First-principles data

At the LAK on r2SCAN geometries level, a Ga atom (bonded to 4 O; 3.26 Å from the defect) at an O vacancy holding two H (charge +2; as one H on metal and a hydroxyl; the missing O was bonded to 3 In and 1 Zn; nearest metals In at 1.8 Å, Zn at 2.0 Å, In at 2.4 Å, In at 2.6 Å and Ga at 3.5 Å) in InGaZnO4 in the amorphous phase (remark: such values missed their lab check; a learned potential made the glass; includes a lasting rearrangement of the glass) shows a C_Q (e²qQ/h) of ⁷¹Ga of 12.3 MHz.
At the PBEsol level, the C_i defect in Al2Ti (Cmmm) (with b the longer of the a and b axes) (remark: not checked against measurements) shows a ΔE_f relative to the most stable C site (Al-rich limit set by E_f = 0 for a native defect) of 0.00 eV, a ΔE_f relative to the most stable C site (Ti-rich limit set by E_f = 0 for a native defect) of 0.00 eV and a formation energy relative to the most stable C site, at the midpoint of the chemical potential range of 0.00 eV.
At the rev-vdW-DF2 level, the Langmuir–Hinshelwood step cyclo[C(CHCH2)CHCHCHCH](a) + O(a) → cyclo[C(CHCH)CHCHCHCH](a) + OH(a) over Ru(10-11) shows a TS C···H distance (bond cleavage) of 1.49 Å, a H···O distance in the TS geometry (bond making) of 1.25 Å, a ν_imag of the transition state (magnitude, slab frozen) of 1547 cm-1, a net charge on the adsorbate at the saddle point (Bader partitioning) of -1.55 e and a ZPE correction to E_a,fwd of -0.14 eV.
According to transition-state theory on rev-vdW-DF2//r2SCAN+rVV10, the reaction O-H* + PH2(tBu) → O-PH(tBu)* + H2 (PH2(tBu) = (tert-butyl)phosphine) on amorphous Al2O3 with 7.2 OH per nm² (1.11 nm² cell, gas at 10 Pa) (remark: this method missed its lab check on sticking probabilities; a lower path may exist; one patch of a glass that a learned potential made; the slab has a lower form; with estimated vibrations) has a log10 of net reaction events per site per second at 150 °C, disregarding competing reactions of -19.8, a log10 of net reaction events per site per second at 250 °C, disregarding competing reactions of -16.3, a log10 of net reaction events per site per second at 350 °C, disregarding competing reactions of -13.9 and a log10 of net reaction events per site per second at 450 °C, disregarding competing reactions of -12.1.
At the r2SCAN ΔSCF on r2SCAN+rVV10 geometries level, a Si atom (in ClSi; bonded to Cl, and to 2 Ru of the surface) of reacted Si2Cl6 (split into Cl3Si2 (on Ru) and 3 × Cl (on Al and Ru)) on bare RuAl(110) (coverage 1.00 per nm²) (remark: its lab check passed, but had no case like this; other products may be lower) shows a BE(Si 2p3/2) relative to the Fermi edge with single-line experimental calibration of 100.15 eV.
At the r2SCAN+rVV10 level, the reaction Cl* + H* → HCl(g) (recombinative desorption) at neighbouring atoms of two dimers in one row (Si-Cl and Si-H) on otherwise H-covered Si(001)-2×1 under +3.0% in-plane strain (surface cell area 2.51 nm²) (remark: this method missed its lab check on barriers) shows a ΔE‡ of 2.97 eV, a reverse reaction barrier relative to the adsorbed product state of 0.07 eV and an effective energy barrier including the desorption step (largest climb from any state to any later state) of 3.11 eV.
At the r2SCAN+rVV10 on rescaled r2SCAN geometries level, the bound vacancy–phosphorus pair in Mo (molybdenum) (Im-3m) (P neighboring 14 Mo, incl. vacancy formation, μ_P from PH3 with H2 as product) (remark: not checked against measurements) shows an E_sol (no ZPE) of -0.13 eV and an impurity solution energy after r2SCAN zero-point correction of -0.34 eV.
At the transition-state theory on ωB97M-V//r2SCAN+rVV10 level, tetrakis(ethylmethylamido)hafnium adsorbed on a full inhibitor layer of (dimethylamino)trimethylsilane (bound by SiMe3(NMe2) + H* → SiC3H9* + C2H7N; 2.8 per nm²), less one molecule per cell, on amorphous SiO2 with 4.1 OH per nm² (1.45 nm² cell, gas at 10 Pa) (remark: not checked against measurements; one patch of a glass that a learned potential made; the slab has a lower form; with estimated vibrations) shows a log10 of the equilibrium fractional coverage by the intact molecule at 250 °C, ignoring reactions of -8.5.
According to r²SCAN, NiAl (nickel monoaluminide) (Pm-3m) ([100] tensile test at a constant confining pressure of 8 GPa, other stresses relaxed, stress and strain measured from the hydrostatically compressed state) has a smallest Christoffel matrix eigenvalue ρv² over all directions at 35% tensile strain of 9.4 GPa and a smallest Christoffel matrix eigenvalue ρv² over all directions at 37.5% tensile strain of -1.3 GPa.
According to ωB97M-V//ωB97X-D3(BJ), the gas-phase ion-pair formation e⁻ + NEtMe2 → CH3N(CH2)CH2CH3⁺ + H⁻ + e⁻ (parent molecule: ethyldimethylamine) (remark: not checked against measurements) has a thermochemical threshold at 0 K of 8.49 eV.
At the DD-PBE0 on HSE06 geometries level, the B_i defect in monoclinic hafnium(IV) oxide (charge +2, spin 1/2, about C1 symmetry, nucleus: Hf with 7 O at 2.01 to 2.32 Å, 4.5 Å from the atom with the most spin) (remark: this charge is never the stable one) shows a Voronoi spin population of the atom of 0.010 electrons.
At the LDA level, rocksalt-structured MgO ((111) film clamped to the lattice of TiN, space group R-3m, pseudocubic axes a ≤ b ≤ c, single domain at 0 K and fixed strain) (remark: not checked against measurements; functionals give different space groups; r2SCAN+rVV10 misses the rise in permittivity seen in real (Be,Mg)O films) shows an average static permittivity ⟨ε_s⟩ of 9.55, an out-of-plane static dielectric constant of 9.54, a zero-frequency relative permittivity along a of 9.55, a static permittivity ε_b of 9.55 and a static dielectric constant along c of 9.55.